Q: What does HSE06 hybrid DFT give for an O vacancy near the interface of Al2O3 on In-terminated InP(001) (0.1 Å into the amorphous Al2O3 from interface 1, the upper cation-terminated (001) face of InP against Al2O3, at a site bonded to 1 Al + 2 In) (remark: one site in one model; includes a wider rearrangement of the stack; not converged with the cell's size; a lower structure may be missing; this method missed its lab check)?
A: The ε(+2/0) − E_VBM, InP is 0.40 eV, the trap depth below the InP conduction band edge, +2/0 transition is 0.93 eV, the (+2/0) charge transition level above the VBM of amorphous Al₂O₃ is 2.10 eV and the trap depth below the conduction band of amorphous Al₂O₃, +2/0 transition is 3.33 eV.